Calculated properties

Within r²SCAN, an O atom (bonded to 1 In, 1 Ga and 1 Zn; 3.42 Å from the defect) at interstitial H (charge -1; as H on metal; nearest metals Zn at 1.7 Å, In at 1.9 Å, In at 3.4 Å, Zn at 3.5 Å and Ga at 3.5 Å) in a-InGaZnO4 (low density, 4.75 g/cc) (remark: not checked against measurements; a learned potential made the glass; usually not the lowest form at this charge; includes a lasting rearrangement of the glass; without the cell's charged background, about 0.2 eV higher per unit of positive charge; with the core hole its sign may differ) is found to have an O 1s binding energy shift without final-state effects, relative to the O average in the defect-free film of -0.23 eV and a ΔE_B(O 1s, initial state) with respect to the same site in the defect-free cell of -0.13 eV.